Simulation summary

Calculations on [Ni(CHN$_4$)(H$_2$O)$_5$]⁺(aq) (octahedral, triplet, ligand bound by 1 ring N; ligand, in any protonation state: tetrazolate) with B3LYP-D4/C-PCM with no outer waters yield a bond length d(Ni–N) to the ligand's ring donor atom of 2.026 angstrom, a distance from Ni to the nearest coordinated water oxygen of 2.090 angstrom and a d$_{max}$(Ni–OH2) of 2.109 angstrom.
With optB88-vdW//r2SCAN+rVV10, we obtain for the reaction Hf(NMe2)4 → HfC8H24N4(H)* (in which the surface's O-H bond parts, with what it took from the surface in brackets; Hf(NMe2)4 = tetrakis(dimethylamido)hafnium) at a full inhibitor layer of iodoethane (bound by EtI → C2H5* + I*; 1.7 per nm²) on amorphous HfO$_2$ with 6.7×10¹⁴ OH/cm² (1.19 nm² cell) (remark: not checked against measurements; one patch of a glass that a learned potential made; other bonds change too) an energy of the adsorbed products relative to the separated reactants of -2.20 eV.